Computed values

a rearranged form of fluorinated monoclinic ZrO2(-111), with F, after replacing 2.3 O per nm² by 2 F each, 1.33 nm² cell
functional: r2SCAN+rVV10
remark: a rebuilt layer, which a real surface needn't reach; from a provisional projection
mean ICOHP of the intact back bonds to F, O before the modification (surface Zr bonded to 1 F of the added atoms): -3.73 eV
mean ICOHP of the intact back bonds to F, O after the modification (surface Zr bonded to 1 F of the added atoms): -3.76 eV

fluorinated bixbyite In2O3(111), with 3.4 bridging F per nm², after replacing 1.1 O per nm² by 2 F each, 1.78 nm² cell
functional: r2SCAN+rVV10
remark: from a provisional projection
mean ICOHP of the intact back bonds to F, O before the modification (surface In bonded to 1 F of the added atoms): -3.50 eV
mean ICOHP of the intact back bonds to F, O after the modification (surface In bonded to 1 F of the added atoms): -3.54 eV

a rearranged form of fluorinated wurtzite ZnO(10-10), with F, after adsorbing 1.5 HF per nm², 1.34 nm² cell
functional: r2SCAN+rVV10
remark: a rebuilt layer, which a real surface needn't reach; from a provisional projection
mean ICOHP of the intact back bonds to F, O before the modification (surface Zn bonded to 1 F of the added atoms): -1.94 eV
mean ICOHP of the intact back bonds to F, O after the modification (surface Zn bonded to 1 F of the added atoms): -1.75 eV

fluorinated MgO(111), with 13.1 bridging F per nm², after replacing 1.1 O per nm² by 2 F each, 0.92 nm² cell
functional: r2SCAN+rVV10
remark: a rebuilt layer, which a real surface needn't reach; from a provisional projection
mean ICOHP of the intact back bonds to F, O before the modification (surface Mg bonded to 1 F of the added atoms): -1.36 eV
mean ICOHP of the intact back bonds to F, O after the modification (surface Mg bonded to 1 F of the added atoms): -1.42 eV

rearranged model of F-containing a-HfO2 with O replaced at an areal density of 5.0 nm⁻² by 2 F per O, 1.20 nm² cell
functional: r2SCAN+rVV10
remark: a rebuilt layer, which a real surface needn't reach; from a provisional projection; one patch of a glass that a learned potential made
mean ICOHP of the intact back bonds to F, O before the modification (surface Hf bonded to 1 F of the added atoms): -4.25 eV
mean ICOHP of the intact back bonds to F, O after the modification (surface Hf bonded to 1 F of the added atoms): -4.44 eV

rearranged surface-fluorinated rutile TiO2(110) slab (terminal F_t and bridging F_br) with HF adsorbed at an areal density of 0.9 nm⁻², 1.15 nm² cell
functional: r2SCAN+rVV10
remark: from a provisional projection; sensitive to the slab's thickness
mean ICOHP of the intact back bonds to F, O before the modification (surface Ti bonded to 1 F of the added atoms): -4.86 eV
mean ICOHP of the intact back bonds to F, O after the modification (surface Ti bonded to 1 F of the added atoms): -3.80 eV